We ran r2SCAN meta-GGA on ScCr4C4 (I4/m) (at 2 GPa) and found that its ΔV/V0 is -0.895 %.
We ran sX-LDA on InCoS2 (R-3m) (in the unit cell of AuCoS2) and found that its computed band gap is 0.0 eV.